| crystal | functional | remark | result |
|---|---|---|---|
| V monomer on Rh(111) | r²SCAN+rVV10 | this method missed its lab check on barriers; the slab's magnetism may be an artefact | E_d (hopping, easiest direction) 0.364 eV |
| isolated Al adatom on Al(111) with 0.25 ML of Bi substituted into the surface layer | RPBE | not checked against measurements; the search for paths was incomplete; a lower route may have been missed; a lower site may have been missed; the adatom is metastable, as it's lower once it enters or rearranges the surface; it may sink or react before it hops; a saddle lies slightly off the traced path; the added element's arrangement is assumed | E_d (hopping, easiest direction) 0.571 eV; E_a (exchange mechanism, adatom with surface atom) 0.270 eV |
| single titanium adatom on platinum (111) subjected to 1.5% in-plane biaxial compression | GGA-PBEsol | not checked against measurements | E_d (hopping, easiest direction) 0.243 eV |
| single gold adatom on molybdenum (110) subjected to 1.5% in-plane biaxial compression | r²SCAN+rVV10 | not checked against measurements | E_d (hopping, easiest direction) 0.240 eV |
| single titanium adatom on gold (111) subjected to 1.5% in-plane biaxial compression | RPBE | not checked against measurements; the adatom is metastable, as it's lower once it enters or rearranges the surface | E_d (hopping, easiest direction) 0.030 eV; E_a (exchange mechanism, adatom with surface atom) 0.130 eV |
| single Si adatom on Si(100)-(2×1), with one Cl on each dimer atom | HSE06//r²SCAN+rVV10 | the same calculation in r2SCAN+rVV10 missed its lab check on barriers; the adatom is metastable, as it's lower once it enters or rearranges the surface; it may sink or react before it hops | E_d (hopping, easiest direction) 0.538 eV |
| single manganese adatom on copper (100) subjected to 1.5% in-plane biaxial compression | GGA-PBEsol | not checked against measurements | E_d (hopping, easiest direction) 0.474 eV |
| isolated C atom on a single WS2 layer | r²SCAN+rVV10 | this method missed its lab check on barriers; assumes that the spin changes freely along the path | E_d (hopping, easiest direction) 0.753 eV |